DFT results

| formula | space group | system | functional | remark | result |
|---|---|---|---|---|---|
| In₄GaP₄Sb | R3m, No. 160 | - | PET-MAD-S 1.6 (machine-learned potential) | - | volume 26.2 Å³/atom |
| HfSnS₄ | C2/m, No. 12 | - | r2SCAN+D3(BJ) | - | calculated band gap 0.41 eV |
| VPdAu | Pmmm | +2% uniaxial strain along [001], other dimensions held | LDA | - | calculated band gap 0.00 eV |
| Au₇Co | Fm-3m, No. 225 | - | HSE06 | not the ground state | calculated band gap 0.00 eV |